DFT results

- NH2-functionalized α-cristobalite SiO2(101) (4.9 groups nm⁻²), reaction Ru(tmm)(CO)3 → Ru(tmm)(CO)2* + CO (Ru(tmm)(CO)3 = tricarbonyl(trimethylenemethane)ruthenium), 1.63 nm² cell: ωB97M-V//r2SCAN+rVV10 (remark: not checked against measurements; the slab has a lower form; the surface is metastable, as it has a lower form) reaction energy (from the separated reactants to the adsorbed products) 0.05 eV, reaction energy (from the separated reactants to the separated products) 0.22 eV, desorption energy of the gaseous product 0.17 eV
- bare Ru(0001), reaction Ru(tmm)(CO)3 → C7H5O3Ru* + H* (by C-H scission; Ru(tmm)(CO)3 = tricarbonyl(trimethylenemethane)ruthenium) at a full inhibitor layer of FC6H4NH2 (bound by FC6H4NH2 → C6H5NF* + ½ H2; 2.5 per nm²), 1.57 nm² cell: optB88-vdW//r2SCAN+rVV10 (remark: not checked against measurements) reaction energy (from the separated reactants to the adsorbed products) 0.31 eV
- native oxide of molybdenum, modeled as amorphous MoO3 with 4.1 OH per nm², reaction O-H* + MoO2Cl2 → O-MoO2Cl* + HCl at a full inhibitor layer of ethanol (bound by EtOH + OH* → C2H5O* + H2O; 3.4 per nm²), 1.46 nm² cell: ωB97M-V//r2SCAN+rVV10 (remark: not checked against measurements; one patch of a glass that a learned potential made) reaction energy (from the separated reactants to the adsorbed products) 0.38 eV
- OH-terminated amorphous HfO2 (6.7 OH nm⁻²), reaction [C6H6N]* + HfCp(OMe)3 → OMe* + [C6H6N]Hf(C5H5)(OMe)2 (HfCp(OMe)3 = (cyclopentadienyl)trimethoxohafnium) at a full inhibitor layer of aniline (bound by aniline + OH* → C6H6N* + H2O; 4.2 per nm²), less one molecule per cell,, 1.19 nm² cell: ωB97M-V//r2SCAN+rVV10 (remark: not checked against measurements; one patch of a glass that a learned potential made) reaction energy (from the separated reactants to the separated products) 0.25 eV